First-principles data

Compound & Symmetry & System & Method & Result \\
\hline
AgGaGeO$_{4}$ & I$\bar{4}$ & - & PBEsol & lowest ω$_{opt}$(Γ) (< 0 if imaginary) 60.51 cm-1; ⟨ε$_{∞}$⟩ 3.837; directionally averaged long-wavelength refractive index 1.959 \\
BeCd3S4 & P-43m & +1% biaxial strain in the (001) plane, other dimensions held & BLYP+D3(BJ) & calculated VBM–CBM gap 1.62 eV \\
MgZn$_{2}$Se$_{3}$ & I$\bar{4}$m2 & -3% isotropic strain within the (001) plane & WC & calculated minimum direct band gap 1.521 eV \\
Pt2PdB & Imma & - & PBEsol & near-Fermi-level density of states (DOS, window half-width ≈ 0.4 eV) 0.535 states/eV per atom; Hill shear modulus 48.39 GPa; E$_{VRH}$ 135.3 GPa; ν (Hill average) 0.398; polycrystalline longitudinal sound velocity 4.217 km s⁻¹; S-wave velocity of the polycrystalline material 1.739 km s⁻¹ \\
LaGaZn & C2/m & - & MACE-MPA-0 (machine-learned potential) & atomic volume 22.8 Å^3/atom \\
In$_{2}$C$_{3}$N$_{6}$ & C2/m & - & HSE06 & lowest ω$_{opt}$(Γ) (< 0 if imaginary) 42.68 cm-1 \\
Ag$_{5}$Cu & P4/mmm & - & EAM (force field) & atomic volume 16.4 Å^3/atom \\
Nb$_{2}$MoZn & P4/mmm & - & SCAN & near-Fermi-level density of states (DOS, window half-width ≈ 0.2 eV) 0.457 states/eV per atom \\